DFT results

| Crystal | Space group | Case | Theory | Remark | Result |
|---|---|---|---|---|---|
| CrTiCN | Pmmm | sheared by +4.5% between the [010] and [001] axes | DFT-PBEsol | - | density of states within about 0.4 eV of the Fermi level 0.248 states/eV per atom; largest spin moment on one atom 2.048 μB; energy relative to the unstrained cell 10.71 meV/atom; shear stress 8.335 GPa |
| Hf3Si3P8 | Imm2 | - | PW91 | - | density of states within about 0.4 eV of the Fermi level 0.340 states/eV per atom |
| Fe2AsBr | P-6m2 | no spin | revTPSS | - | density of states within about 0.4 eV of the Fermi level 1.438 states/eV per atom |
| VN | I4/mmm | on the lattice of CrN | DFT-PBEsol | - | density of states within about 0.4 eV of the Fermi level 0.856 states/eV per atom; largest spin moment on one atom 0.000 μB |
| TaSi6C7 | R3m | - | DFT-PBE | - | density of states within about 0.4 eV of the Fermi level 0.155 states/eV per atom |
| Ni2Zn3Si | Fd-3m | at 3 GPa | DFT-PBE | doubtful | density of states within about 0.4 eV of the Fermi level 0.309 states/eV per atom |
| Ru3Co2NiAl6 | Cmmm | constrained to the Ru3NiPt2Al6 lattice | DFT-PBEsol | - | density of states within about 0.4 eV of the Fermi level 0.673 states/eV per atom |
| IrCuAs2I2 | P21/c | under an applied pressure of 4 GPa | PBE+D3(BJ) | - | density of states within about 0.4 eV of the Fermi level 0.455 states/eV per atom |
| Ca2Si3C | R32 | -1.2% uniaxial strain along [1-100] | DFT-PBE | - | density of states within about 0.4 eV of the Fermi level 0.292 states/eV per atom; energy relative to the unstrained cell 0.698 meV/atom; uniaxial stress, positive in tension -1.034 GPa |
| Ru5NiGe3Si3 | Imm2 | +2.4% strain along [010], no Poisson relaxation | PBEsol+SOC | - | density of states within about 0.4 eV of the Fermi level 0.438 states/eV per atom |
| Li6CdIn5 | P3m1 | - | PBE+D3(BJ) | doubtful | density of states within about 0.4 eV of the Fermi level 0.148 states/eV per atom |
| TaVO4 | I41md | - | DFT-PBEsol | - | density of states within about 0.4 eV of the Fermi level 0.353 states/eV per atom; spin polarisation near the Fermi level 92.46 %; largest spin moment on one atom 1.734 μB |
| NbTi3O8 | C222 | - | DFT-r2SCAN | doubtful | density of states within about 0.4 eV of the Fermi level 0.304 states/eV per atom; spin polarisation near the Fermi level 50.98 % |
| nickel cobalt sulfide (NiCo2S4) | Fd-3m | -3% strain applied along the [001] axis | DFT-PBE | - | density of states within about 0.4 eV of the Fermi level 0.526 states/eV per atom |
| Cr6PSb5 | R32 | - | DFT-r2SCAN | - | density of states within about 0.4 eV of the Fermi level 0.450 states/eV per atom; spin polarisation near the Fermi level 27.77 %; largest spin moment on one atom 3.083 μB |
| Ta4Co7Ag | C2/m | - | DFT-PBEsol | - | density of states within about 0.4 eV of the Fermi level 1.333 states/eV per atom |
| Fe2Co3Pt7Ni2 | P4mm | - | DFT-PBEsol | - | density of states within about 0.4 eV of the Fermi level 1.143 states/eV per atom; spin polarisation near the Fermi level -39.54 %; largest spin moment on one atom 2.834 μB |
| TiV3Co4Si4 | Pm | -0.8% strain applied along the [100] axis | revTPSS | - | density of states within about 0.4 eV of the Fermi level 0.722 states/eV per atom |
| PdSe | P42/m | +2% uniaxial strain along [100], other dimensions held | DFT-PBEsol | - | density of states within about 0.4 eV of the Fermi level 0.232 states/eV per atom; energy relative to the unstrained cell 3.325 meV/atom; uniaxial stress, positive in tension 2.763 GPa |
| hexagonal Mg2Ni | - | +2.4% (10-10) biaxial strain, out-of-plane dimension fixed | DFT-r2SCAN | - | density of states within about 0.4 eV of the Fermi level 0.510 states/eV per atom |
| Fe7Si4 | P-6m2 | - | AM05 | - | density of states within about 0.4 eV of the Fermi level 0.927 states/eV per atom; spin polarisation near the Fermi level -29.10 %; largest spin moment on one atom 2.129 μB |
| Ba2Fe4P3Br3 | Amm2 | -1.5% uniaxial strain along [100] | DFT-PBEsol | - | density of states within about 0.4 eV of the Fermi level 0.655 states/eV per atom; spin polarisation near the Fermi level -27.29 %; largest spin moment on one atom 2.319 μB; energy relative to the unstrained cell 0.888 meV/atom; uniaxial stress, positive in tension -0.793 GPa |
| LaC6 | P63/mmc | - | DFT-PBEsol | doubtful | density of states within about 0.4 eV of the Fermi level 0.223 states/eV per atom |
| Fe3CoPt4Ni4 | Pmm2 | - | TPSS | - | density of states within about 0.4 eV of the Fermi level 0.847 states/eV per atom; spin polarisation near the Fermi level -51.81 %; largest spin moment on one atom 3.114 μB |
| Ti3Nb3Al2C4 | P-3m1 | - | DFT-r2SCAN | - | density of states within about 0.4 eV of the Fermi level 0.296 states/eV per atom |
| ordered W0.75Mo0.25Ge0.75Si1.25 | Cm | -1.6% strain applied along the [001] axis | SCAN | - | density of states within about 0.4 eV of the Fermi level 0.142 states/eV per atom |
| AuCrTe2 | P-3m1 | - | DFT-PBE | - | density of states within about 0.4 eV of the Fermi level 0.405 states/eV per atom; largest spin moment on one atom 3.065 μB |
| ordered Ta0.5Nb1.5VN3 | P3m1 | - | SCAN | - | density of states within about 0.4 eV of the Fermi level 0.144 states/eV per atom |
| Hf2Ta3Nb2C7 | I4mm | +2% (001) biaxial strain, out-of-plane dimension fixed | DFT-PBEsol | - | density of states within about 0.4 eV of the Fermi level 0.314 states/eV per atom; energy relative to the unstrained cell 21.24 meV/atom; mean in-plane stress, positive in tension 14.34 GPa |
| ordered Zr0.5Ti0.5SnS4 | P2/m | - | DFT-PBE | - | density of states within about 0.4 eV of the Fermi level 0.148 states/eV per atom |
| RuCoCu4Al6 | P2/m | - | DFT-PBE | - | density of states within about 0.4 eV of the Fermi level 0.433 states/eV per atom |
| Al3V3As8 | P-6 | - | DFT-PBEsol | - | density of states within about 0.4 eV of the Fermi level 0.464 states/eV per atom |